First-principles data

DFT-r2SCAN predicts that an O atom (bonded to 3 Ga at 1.86 to 1.88 Å) in Ga2O3 (amorphous) (defect-free, melt-quenched sample 3) (remark: such values missed their lab check; a learned potential made the glass) has a C_Q (e²qQ/h) of ¹⁷O of 6.44 MHz and an asymmetry ηQ of the quadrupole coupling tensor of 0.37. DFT-r2SCAN predicts that an O atom (bonded to 2 In and 1 Ga; 3.35 Å from the defect) at interstitial H (charge +1; as a hydroxyl; nearest metals In at 2.6 Å, In at 2.7 Å, Ga at 2.8 Å, In at 2.8 Å and Ga at 2.9 Å) in indium gallium oxide (amorphous, 1 In per 1 Ga) (remark: such values missed their lab check; a learned potential made the glass) has a C_Q (e²qQ/h) of ¹⁷O of 4.99 MHz and an asymmetry ηQ of the quadrupole coupling tensor of 0.52. HSE06 on r²SCAN geometries gives an O atom (bonded to 1 In, 1 Ga and 2 Zn at 1.97 to 2.23 Å) in amorphous In-Ga-Zn-O (In:Ga:Zn = 4:2:3) (defect-free, melt-quenched sample 5) (remark: such values missed their lab check; a learned potential made the glass; the sign means little, as η is near 1) a C_Q (e²qQ/h) of ¹⁷O of 1.37 MHz. HSE06 on r²SCAN geometries predicts that an O atom (bonded to 1 In and 3 Zn; 3.17 Å from the defect) at an O vacancy (charge 0; the missing O was bonded to 3 In and 1 Zn; nearest metals Zn at 1.9 Å, In at 2.1 Å, In at 2.2 Å, In at 2.7 Å and Zn at 3.3 Å) in indium zinc oxide (amorphous, 1 In per 1 Zn) (remark: such values missed their lab check; a learned potential made the glass; the structure isn't a minimum in HSE06; it may ionize in a larger cell) has a C_Q (e²qQ/h) of ¹⁷O of -1.87 MHz. DFT-r2SCAN gives an O atom (bonded to 4 In at 2.10 to 2.30 Å) in amorphous In-Ga oxide (In:Ga = 3:1) (defect-free, quenched sample 3) (remark: such values missed their lab check; a learned potential made the glass) a C_Q (e²qQ/h) of ¹⁷O of 2.65 MHz and an asymmetry ηQ of the quadrupole coupling tensor of 0.65. HSE06 on r²SCAN geometries gives an O atom (bonded to 1 Ga and 3 Zn; 3.68 Å from the defect) at an O vacancy holding two H (charge +2; as one H on metal and a hydroxyl; the missing O was bonded to 1 Ga and 2 Zn; nearest metals Ga at 1.8 Å, Zn at 1.9 Å, Zn at 2.9 Å, Ga at 3.3 Å and Zn at 3.4 Å) in amorphous In-Ga-Zn-O (In:Ga:Zn = 1:1:4) (remark: such values missed their lab check; a learned potential made the glass) a C_Q (e²qQ/h) of ¹⁷O of 2.05 MHz. LAK on r²SCAN geometries predicts that an O atom (bonded to 2 In, 1 Ga and 1 Zn; 2.45 Å from the defect) at an O vacancy holding one H (charge +1; as H on metal; the missing O was bonded to 1 In, 1 Ga and 2 Zn; nearest metals Zn at 1.6 Å, In at 2.0 Å, Ga at 2.5 Å, Zn at 3.1 Å and Zn at 3.3 Å) in amorphous In-Ga-Zn oxide (In:Ga:Zn = 1:1:2) (remark: such values missed their lab check; a learned potential made the glass; includes a lasting rearrangement of the glass) has a C_Q (e²qQ/h) of ¹⁷O of -2.76 MHz. LAK on r²SCAN geometries gives an O atom (bonded to 2 Ga and 2 Zn; 3.42 Å from the defect) at an O vacancy holding two H (charge +2; as one H on metal and a hydroxyl; the missing O was bonded to 2 Ga and 1 Zn; nearest metals Ga at 2.0 Å, Zn at 2.1 Å, Ga at 2.5 Å, Ga at 3.1 Å and In at 3.4 Å) in amorphous InGaZnO4 (remark: such values missed their lab check; a learned potential made the glass) a C_Q (e²qQ/h) of ¹⁷O of 3.22 MHz.